Computed values

LDA gives CuInSn (Cm) (remark: doubtful) an electronic DOS in a window of about ±0.2 eV centered on the Fermi energy of 0.323 states/eV per atom.

WC predicts that TiV2WN4 (Pmm2) (+1.6% biaxial strain in the (001) plane, other dimensions held) has an electronic DOS in a window of about ±0.2 eV centered on the Fermi energy of 0.143 states/eV per atom.

PBEsol predicts that Mg2Sb (Fm-3m) (on the lattice of Mg2Pb) has an electronic DOS in a window of about ±0.2 eV centered on the Fermi energy of 0.659 states/eV per atom and a mean Fermi velocity ⟨v_F⟩ of 7.794 10⁵ m/s.

PBEsol predicts that tetragonal La2AuAgAl6 (P4mm) has an electronic DOS in a window of about ±0.2 eV centered on the Fermi energy of 0.254 states/eV per atom.

PBE gives orthorhombic MnAs (Pnma) an electronic DOS in a window of about ±0.2 eV centered on the Fermi energy of 0.548 states/eV per atom, an electron spin polarization in an energy window around E_F of -40.73 % and a maximum site-projected spin moment of 1.696 Bohr magnetons. As measured, MnAs (NiAs type, P63/mmc) has an ordered moment of 3.5 μB (powder, for Mn, 130 K, magnetic form factor extrapolated to zero scattering vector, neutron diffraction).

PBEsol predicts that hexagonal TiHfSi (P63/mmc) (remark: doubtful) has an electronic DOS in a window of about ±0.2 eV centered on the Fermi energy of 0.358 states/eV per atom.

PBE predicts that δ′-NbN (P63/mmc) (started as NiAs type) has an electronic DOS in a window of about ±0.2 eV centered on the Fermi energy of 0.305 states/eV per atom, a mean Fermi velocity ⟨v_F⟩ of 4.610 10⁵ m/s and an energy difference ΔE with respect to the P63/mmc phase of -36.65 meV per atom.

WC gives orthorhombic PtPdSi2 (Pmmm) (on the lattice of PtPdNi2) an electronic DOS in a window of about ±0.2 eV centered on the Fermi energy of 0.547 states/eV per atom and a mean Fermi velocity ⟨v_F⟩ of 4.893 10⁵ m/s.

PBEsol gives hexagonal BaLu2Zr (P-6m2) an electronic DOS in a window of about ±0.2 eV centered on the Fermi energy of 1.189 states/eV per atom and a mean Fermi velocity ⟨v_F⟩ of 2.563 10⁵ m/s.

PBEsol gives Na3Bi2 (C2/c) an electronic DOS in a window of about ±0.2 eV centered on the Fermi energy of 0.293 states/eV per atom.

PBE predicts that rhombohedral ZrNb (R-3m) has an electronic DOS in a window of about ±0.2 eV centered on the Fermi energy of 1.527 states/eV per atom and a mean Fermi velocity ⟨v_F⟩ of 4.677 10⁵ m/s.

PBE gives Mo3FeN4 (P2/m) an electronic DOS in a window of about ±0.2 eV centered on the Fermi energy of 0.593 states/eV per atom, an electron spin polarization in an energy window around E_F of 1.60 % and a maximum site-projected spin moment of 2.599 Bohr magnetons.

r2SCAN predicts that LuIr3B2 (P6/mmm) (remark: doubtful) has an electronic DOS in a window of about ±0.2 eV centered on the Fermi energy of 0.298 states/eV per atom.

PBEsol gives Pt2Mo-type VNi2 (Immm) (+1% uniaxial strain along [100]) an electronic DOS in a window of about ±0.2 eV centered on the Fermi energy of 0.869 states/eV per atom, a mean Fermi velocity ⟨v_F⟩ of 3.393 10⁵ m/s, a strain energy of 0.740 meV per atom and a tension-positive uniaxial stress of 1.939 GPa.

revTPSS predicts that tetragonal FeCoPd (I4mm) has an electronic DOS in a window of about ±0.2 eV centered on the Fermi energy of 0.742 states/eV per atom, a mean Fermi velocity ⟨v_F⟩ of 3.274 10⁵ m/s, an electron spin polarization in an energy window around E_F of -63.63 % and a maximum site-projected spin moment of 2.901 Bohr magnetons.

PBE predicts that ZrTiMo2Si4 (Pmm2) has an electronic DOS in a window of about ±0.2 eV centered on the Fermi energy of 0.570 states/eV per atom.

r2SCAN gives orthorhombic Mn5FeSn2 (Amm2) an electronic DOS in a window of about ±0.2 eV centered on the Fermi energy of 0.555 states/eV per atom, an electron spin polarization in an energy window around E_F of -31.08 % and a maximum site-projected spin moment of 3.749 Bohr magnetons.

PBEsol predicts that orthorhombic PtNiGeSi (Pmn21) (-1.6% uniaxial strain along [001]) has an electronic DOS in a window of about ±0.2 eV centered on the Fermi energy of 0.261 states/eV per atom, a strain energy of 1.888 meV per atom and a tension-positive uniaxial stress of -2.543 GPa.

r2SCAN predicts that hexagonal WReS4 (P-6m2) (at 4.5 GPa) has an electronic DOS in a window of about ±0.2 eV centered on the Fermi energy of 0.492 states/eV per atom and a maximum site-projected spin moment of 0.003 Bohr magnetons.

PBE predicts that monoclinic GaBSb2 (C2/m) has an electronic DOS in a window of about ±0.2 eV centered on the Fermi energy of 0.413 states/eV per atom.

WC gives Ti2MoPtSi4 (Pm) (+1% biaxial strain in the (001) plane) an electronic DOS in a window of about ±0.2 eV centered on the Fermi energy of 0.684 states/eV per atom.

PBE gives cubic NaWO3 (Pm-3m) (remark: doubtful) an electronic DOS in a window of about ±0.2 eV centered on the Fermi energy of 0.202 states/eV per atom.

r2SCAN predicts that cubic AlPt (Pm-3m) (on the lattice of NiPt) has an electronic DOS in a window of about ±0.2 eV centered on the Fermi energy of 0.296 states/eV per atom.

PBEsol gives rhombohedral Ti2CN (R-3m) (+4.5% uniaxial strain along [1-100], other dimensions held) an electronic DOS in a window of about ±0.2 eV centered on the Fermi energy of 0.354 states/eV per atom and a mean Fermi velocity ⟨v_F⟩ of 5.652 10⁵ m/s.

revPBE predicts that orthorhombic LiAg3 (Cmmm) (remark: doubtful: it relaxed to a cell whose proportions differ from the given one's by over 8%) has an electronic DOS in a window of about ±0.2 eV centered on the Fermi energy of 0.308 states/eV per atom and a mean Fermi velocity ⟨v_F⟩ of 10.39 10⁵ m/s.

PBEsol gives hcp Sc (P63/mmc) an electronic DOS in a window of about ±0.2 eV centered on the Fermi energy of 1.936 states/eV per atom, a Drude ħω_p (rms average over x, y and z) of 3.925 eV, a basal-plane Drude plasma energy ħω_p of 3.208 eV, a Drude ħω_p (c-axis component) of 5.064 eV, a ρ × λ (directional average) of 8.764 10⁻¹⁶ Ω m² and a ρ_0λ within the basal plane of 13.63 10⁻¹⁶ Ω m².

vdW-DF-cx gives trigonal Li2PbSnS5 (P3m1) an electronic DOS in a window of about ±0.2 eV centered on the Fermi energy of 0.343 states/eV per atom.

r2SCAN predicts that tetragonal Ni3Cu3Al2 (P-4m2) has an electronic DOS in a window of about ±0.2 eV centered on the Fermi energy of 0.313 states/eV per atom.

PBE gives tetragonal Ba2TiRuO6 (P4/mmm) (at 2 GPa) an electronic DOS in a window of about ±0.2 eV centered on the Fermi energy of 0.376 states/eV per atom and an electron spin polarization in an energy window around E_F of 18.06 %.

PW91 gives trigonal ZrTiN2 (P-3m1) (on the lattice of ZrMoN2) an electronic DOS in a window of about ±0.2 eV centered on the Fermi energy of 0.526 states/eV per atom and a mean Fermi velocity ⟨v_F⟩ of 3.785 10⁵ m/s.

PBE predicts that Hf3MoC4 (Pm-3m) has an electronic DOS in a window of about ±0.2 eV centered on the Fermi energy of 0.360 states/eV per atom.

rSCAN predicts that a sheet of NbMoS4 has an electronic DOS in a window of about ±0.2 eV centered on the Fermi energy of 0.443 states/eV per atom.